vdW-DF3-opt1 gives neutral interstitial K in K$_2$AgCoH$_6$ [P$\bar{3}$m1, No. 164] (cell size N$_{atoms}$ = 30) a calculated maximum gap around the Fermi energy of 1.426 eV and a calculated gap between the highest occupied and lowest unoccupied levels of 0.000 eV.
optB88-vdW gives Rb2Ga2As2O [C2/m] a formation energy from the elements of -1.00 eV atom⁻¹.
HISS predicts that Co$_2$Ge [P4/nmm, No. 129] has an electronic density of states near the Fermi level (within about 0.4 eV) of 0.260 states/eV per atom, a spin polarization near E$_F$ of 0.57 % and a largest on-site spin moment of 2.154 μ_B.
rVV10 gives a freestanding sheet of HfSn$_2$PtSe$_8$ [Cm, No. 8] (1-layer) a cleavage energy E$_{cl}$ of 0.38 J m⁻².
DFT-LDA gives a (11$\bar{2}$0)-oriented CaSn$_2$Te$_3$ surface [P$\bar{3}$m1, No. 164] (4.5 Å thick film) (remark: doubtful: it includes the strain energy of another functional's geometry) a γ$_{surf}$ of 0.35 J m⁻².
SevenNet-l3i5 (machine-learned potential) predicts that Ga replacing Si in Mg$_2$SiO$_4$ [P$\bar{3}$m1, No. 164] (1 out of 6) has a ΔE$_{sub}$ of 4.62 eV.
HSE06 hybrid DFT predicts that Ga substituting for Hg in MgHgZn2Se4 [Cm] (1 in 4) has a calculated maximum gap around the Fermi energy of 1.360 eV and a calculated gap between the highest occupied and lowest unoccupied levels of 0.000 eV.
DFT (PBEsol) predicts that a (0 0 1)-oriented Mg$_3$WN$_3$ surface [Cmcm, No. 63] (8.9 Å thick film) has a γ$_{surf}$ of 1.07 J m⁻².
rVV10 predicts that a freestanding sheet of TiMo$_4$S$_8$Se$_2$ [Cm, No. 8] (1-layer) (remark: doubtful) has a valence band maximum below the vacuum level of 5.85 eV.
PET-MAD-S 1.6 (machine-learned potential) gives a (1 0 0)-oriented NbPd$_7$ surface [I4/mmm, No. 139] (3.9 Å thick film) a γ$_{surf}$ of 1.87 J m⁻².
MACE-MPA-0 (machine-learned potential) gives Sr$_2$CaP$_2$O$_8$ [R$\bar{3}$m, No. 166] an arithmetic mean of the Voigt and Reuss shear moduli of 41.93 GPa, a Hill-averaged Young's modulus of 109.0 GPa, a C$_{11}$ of 145.4 GPa, a C$_{12}$ of 65.86 GPa, a C$_{13}$ of 50.84 GPa and a C$_{33}$ of 190.3 GPa.
r2SCAN+rVV10 predicts that TiRh$_3$In$_2$ [Cmmm, No. 65] (remark: doubtful: it includes the strain energy of another functional's geometry) has a formation energy from the elements of -0.68 eV atom⁻¹.